Calculated properties

According to RPBE//r2SCAN+rVV10, the reaction OH* + aniline → NHPh* + H2O (surface group's replacement) on hydroxylated β-Ga2O3(010) with a terminal-OH coverage of 5.8 per nm² and a bridging-OH coverage of 5.8 per nm² (1.37 nm² cell) (remark: not checked against measurements; a higher saddle may lie on the way; the barrier may be largely the molecule's release from another site) has an energy barrier measured from the adsorbed state of 1.06 eV, a transition state energy with respect to the isolated reactants of 0.98 eV, an E_a,rev (from adsorbed products) of 0.03 eV and an effective energy barrier including the desorption step (largest climb from any state to any later state) of 1.06 eV.

At the B2GP-PLYP-D3(BJ)//ωB97X-D3(BJ) level, the reaction SnH2(PH3)(g) + e⁻ → SnH2(g) + PH3⁺(g) + 2e⁻ (remark: not checked against measurements) shows a thermodynamic threshold energy at 0 K of 10.36 eV.

At the rev-vdW-DF2 level, the transition state for diffusion of B into the Si-terminated tetragonal MoSi2(112) surface (1.2 B atoms/nm², between its most stable site on the surface and that up to 2.15 Å deep) shows a height of B relative to the top atomic plane of the clean surface of -0.13 angstrom, a minimum B–Si interatomic distance of 2.01 angstrom, a minimum B–Mo interatomic distance of 2.20 angstrom and a Bader charge on B of -1.34 e.

At the HSE06 on r2SCAN geometries level, Ni substituting for Ga at an a-type threading edge dislocation (TED) in hexagonal GaN (gallium(III) nitride) (P63mc, #186) (Burgers vector 1/3⟨11-20⟩, line along [0001], glide plane (1-100), core structure: 5/7 ring, one defect per 10.4 Å of line) (remark: not checked against measurements) shows a thermodynamically stable defect charge state at the core, E_F at 51% of the band gap above the VBM of 1 e, an equilibrium charge state q in the bulk for E_F = E_VBM + 51% of E_g of 0.00 e, a core-site defect level (+1/0) above bulk E_v of 1.68 eV and a Fermi level above the bulk VBM at which the defect in the bulk changes between charge states 0 and -1 of 1.67 eV.

At the r2SCAN-D4//ωB97X-D3(BJ) level, the gas-phase dissociation VCl3(SMe) → VCl2(SMe) + Cl (remark: not checked against measurements) shows a 0 K bond dissociation energy of 3.71 eV.

At the HSE06 on r2SCAN geometries level, an O atom (bonded to 2 In and 1 Ga; 3.73 Å from the defect) at interstitial H (charge -1; as a hydroxyl; nearest metals Ga at 2.5 Å, In at 2.6 Å, In at 2.8 Å, In at 2.9 Å and In at 3.0 Å) in a-InGaO (In:Ga = 1:1) (remark: such values missed their lab check; a learned potential made the glass; metals trap two of the electrons, and in HSE06 such forms are almost never as stable as charge +1; includes a lasting rearrangement of the glass) shows a NQCC C_Q for ¹⁷O of 5.40 MHz.

At the rev-vdW-DF2//r2SCAN+rVV10 level, the reaction 1/2 F2(g) → F(surface) on initially bare Ir(111), after adsorbing 7.9 F per nm² (0.76 nm² cell) (remark: r2SCAN+rVV10 missed its lab check) shows a mean differential reaction energy over the range from zero to this coverage of -2.41 eV and an interval-averaged reaction energy (coverage from 5.2/nm² to the current coverage) of -2.37 eV.

At the r2SCAN+rVV10 level, the reaction O-H* + SnMe(NMe2)3 → O-SnMe(NMe2)2* + HNMe2 (first ligand exchange) on hydroxylated wurtzite ZnO(0001), OH_br density = 5.6 nm⁻² (br = bridging) (1.08 nm² cell) (remark: the polar slab has an unscreened field) shows a Bader charge on the reacting H atom in the transition state of 0.56 e, a Bader charge on the reacting Sn atom in the transition state of 2.18 e and a Bader charge on the reacting N atom in the transition state of -1.20 e.

At the HSE06 level, the point defect Sb_Mg in sellaite (magnesium difluoride) (with the pure elements as reservoirs) (remark: not checked against measurements) shows a defect formation energy at mid-gap of 6.46 eV, a q minimizing the formation energy E_f(q) at E_F = E_g/2 above the VBM of 1 e, a formation energy at the VBM for charge state +3 of -2.48 eV, a formation energy at the VBM for charge state +2 of -0.39 eV, a formation energy at the VBM for charge state +1 of 1.73 eV and a formation energy at the VBM for charge state 0 of 8.47 eV.

According to ωB97M-V/C-PCM//B3LYP-D4, the H2SO4-assisted Si-O hydrolysis step in aqueous etching of SiO2 (modeled by the Si(OH)2F-OSiH3 cluster) (3 further explicit waters, etchant at 1 mol/L, its parts already together, associative path) (remark: this method missed its lab check) has a ΔG of the reactant complex vs. separated reactants (25 °C) of 17.2 kJ/mol, a Gibbs free energy change at 25 °C from the separated reactants to transition state 1 (Si-O bond-forming step) of 51.9 kJ/mol, a Gibbs free energy of the first intermediate (adduct) relative to the separated reactants at 25 °C of 43.0 kJ/mol, a Gibbs energy ΔG of transition state 2 (transfer of hydrogen) relative to the infinitely separated reactants at 25 °C of 69.6 kJ/mol, a Gibbs free energy change from the separated reactants to the second intermediate, an adduct, at 25 °C of 71.2 kJ/mol and a relative free energy ΔG of the adduct INT3 at 25 °C with the separated reactants as reference of 60.8 kJ/mol.

At the rev-vdW-DF2//r2SCAN+rVV10 level, the etch step *Ti + *OH + HF(g) → *Ti-F + H2O(g) (HF turning OH into H2O; once the site has reacted with 1 HF) on bare TiO2 anatase (101) (1.16 nm² cell) (remark: not checked against measurements; other bonds change too) shows a best-site net reaction energy including product desorption, relative to the separated reactants of -0.26 eV.

According to PBEsol, the perovskite phase of CaTiO3 ((110) film at +2% biaxial strain, space group Pna21, pseudocubic axes a ≤ b) (remark: not checked against measurements) has an average Ti polar off-centering along a of 0.000 angstrom, an average Ti polar off-centering along b of 0.000 angstrom and an avg. Ti polar shift ∥ c of 0.106 angstrom.